Simulation summary

Hf6RuSn2 in P-62m, 99Ru Mössbauer spectroscopy by DFT (r2SCAN) => δ(Ru) relative to metallic Ru 0.22 mm/s, signed quadrupole coupling constant (QCC) of Ru 1.38 mm/s, Vzz(Ru) 17.8 ×10²¹ V/m², electric field gradient asymmetry η at the ruthenium nucleus 0.00
Bi2RuO5 in P21/c, 99Ru Mössbauer spectrum by DFT (r2SCAN) => δ(Ru) relative to metallic Ru -0.28 mm/s, signed quadrupole coupling constant (QCC) of Ru 1.21 mm/s, Vzz(Ru) 15.7 ×10²¹ V/m², electric field gradient asymmetry η at the ruthenium nucleus 0.36
Y2Ru2Zn3 in C2/m, 99Ru Mössbauer spectroscopy by DFT (r2SCAN) => δ(Ru) relative to metallic Ru 0.08 mm/s, signed quadrupole coupling constant (QCC) of Ru 0.54 mm/s, Vzz(Ru) 7.02 ×10²¹ V/m², electric field gradient asymmetry η at the ruthenium nucleus 0.69
Ca2AlRuO6 in P4/mmm, 99Ru Mössbauer spectrum by DFT (r2SCAN) => δ(Ru) relative to metallic Ru 0.10 mm/s, signed quadrupole coupling constant (QCC) of Ru 0.49 mm/s, Vzz(Ru) 6.35 ×10²¹ V/m², electric field gradient asymmetry η at the ruthenium nucleus 0.00
La6RuGe2 in P-62m, 99Ru Mössbauer spectroscopy by DFT (r2SCAN) => δ(Ru) relative to metallic Ru 0.08 mm/s, signed quadrupole coupling constant (QCC) of Ru 0.14 mm/s, Vzz(Ru) 1.79 ×10²¹ V/m², electric field gradient asymmetry η at the ruthenium nucleus 0.00
Nb3VRu2 in Cmmm, 99Ru Mössbauer spectrum by DFT (r2SCAN) => δ(Ru) relative to metallic Ru 0.08 mm/s, signed quadrupole coupling constant (QCC) of Ru 0.26 mm/s, Vzz(Ru) 3.42 ×10²¹ V/m², electric field gradient asymmetry η at the ruthenium nucleus 0.01
CeRuIn5 in P4/mmm, 99Ru Mössbauer spectrum by DFT (r2SCAN) => δ(Ru) relative to metallic Ru -0.58 mm/s
Y3Ru2Ge7 in Cmmm, 99Ru Mössbauer spectrum by DFT (r2SCAN) => δ(Ru) relative to metallic Ru -0.29 mm/s, signed quadrupole coupling constant (QCC) of Ru -0.21 mm/s, Vzz(Ru) -2.68 ×10²¹ V/m², electric field gradient asymmetry η at the ruthenium nucleus 0.66